Simulation summary

At the r2SCAN level, the (101) surface of Ta2Al (space group I4/mcm) (t_film = 17.8 Å) shows a density of states within about 0.2 eV of the Fermi level of 0.639 states/eV per atom. According to r2SCAN, a (100) thin film of SrMnRhGe2 (ca. 8 Å thick, outermost manganese exchanged for iron) has a density of states within about 0.2 eV of the Fermi level of 0.390 states/eV per atom, a spin polarisation near the Fermi level of 7.28 % and a largest spin moment on one atom of 3.638 μB.